Simulation summary

At the ωB97M-V//ωB97X-D3(BJ) level, gaseous FeMe(CO)2 (name: dicarbonyl(methyl)iron) (remark: not checked against measurements; a ground state's spin is unsure; spin-contaminated) shows an adiabatic electron affinity EA_ad of 1.43 eV.